{"compound": "Ru2Ge", "space_group": "P63/mmc", "method": "PET-OMat-S (machine-learned potential)", "C11 [GPa]": 188.2, "C12 [GPa]": 318.1, "C13 [GPa]": 158.2, "C33 [GPa]": 311.8, "C44 [GPa]": 20.51}
{"compound": "Ir1 Nb5", "space_group": "Cmmm", "system": "at p = 4 GPa", "method": "HSE06 hybrid DFT", "mean density of states in a window of roughly ±0.2 eV centred on E_F [states/eV per atom]": 0.410}
{"compound": "ordered Sn0.5Ge0.5", "space_group": "P6_3mc", "method": "r2SCAN meta-GGA", "lowest optical-branch frequency at the BZ center (negative for an imaginary mode) [cm⁻¹]": 44.66}
{"compound": "Cu2Ga4S6IBr", "space_group": "P1", "system": "at 3 GPa", "method": "DFT (PBEsol)", "atomic volume [Å3/atom]": 20.7}
{"compound": "Co1 Cu4 Ni2 Pt1", "space_group": "I4mm", "method": "r2SCAN meta-GGA", "atomic volume [Å3/atom]": 11.8}
{"compound": "Mg1 Pb2 S4 Zn1", "space_group": "Pm", "method": "r2SCAN meta-GGA", "electron effective mass [m_e]": 0.60}
{"compound": "In2 Ni5", "space_group": "Cccm", "system": "-3% (001) biaxial strain", "method": "r2SCAN meta-GGA", "lattice parameter a [Å]": 6.089, "b-axis lattice constant [Å]": 10.85, "c [Å]": 5.487, "crystallographic density D_x [g/cm³]": 9.588, "mean NN distance [Å]": 2.438, "shortest bond length from In to its first coordination sphere [Å]": 2.560}
{"compound": "Pd5Al", "space_group": "Cmmm", "method": "HSE06 hybrid DFT", "mean density of states in a window of roughly ±0.2 eV centred on E_F [states/eV per atom]": 0.463}
{"compound": "Ag1 Au1 O2 Sn1", "space_group": "C2/c", "method": "SevenNet-0 (machine-learned potential)", "atomic volume [Å3/atom]": 16.9}
{"compound": "Fr1 Rb2 Ta1 Te4", "space_group": "P-42c", "system": "P222 ordering, 33% unlike pairs", "method": "DFT (PBEsol)", "hole effective mass m_h* harmonically averaged over directions [m_e]": 0.889, "E − E(I-42m ordering) [meV atom⁻¹]": 4.667}
{"compound": "Hf3CN2", "space_group": "C2/m", "system": "C2/m order with 44% unlike pairs", "method": "DFT (PBEsol)", "formation energy per atom [eV atom⁻¹]": -1.71}
{"compound": "Nb4 Pb3", "space_group": "I4/mmm", "method": "PET-OMat-S (machine-learned potential)", "polycrystalline shear modulus in the Voigt-Reuss-Hill approximation [GPa]": 24.43, "VRH-averaged elastic modulus E [GPa]": 65.47, "C11 [GPa]": 157.3, "C12 [GPa]": 103.2, "C13 [GPa]": 52.06, "C33 [GPa]": 49.95}
{"compound": "Se4 Y1 Zr2", "space_group": "P2/m", "method": "DFT (PBEsol)", "atomic volume [Å3/atom]": 23.7}
{"compound": "NaLiZnS2", "space_group": "P3m1", "system": "+0.75% biaxial strain in the (0001) plane", "method": "DFT (PBEsol)", "atomic volume [Å3/atom]": 18.1}
{"compound": "Mn1 Ni4 Pt1 Ru2", "space_group": "P4/mmm", "system": "in the unit cell of MnCo2PtNi4", "method": "SevenNet-0 (machine-learned potential)", "C44 [GPa]": 106.7, "ν (Hill average)": 0.376, "aggregate compressional wave velocity V_P [km/s]": 6.008, "transverse elastic wave velocity in the polycrystal [km/s]": 2.679, "Debye temperature derived from elastic moduli [K]": 395.5}
{"compound": "Ni6 Sc1 Zn1", "space_group": "P-6m2", "method": "r2SCAN meta-GGA", "computed energy gap [eV]": 0.00}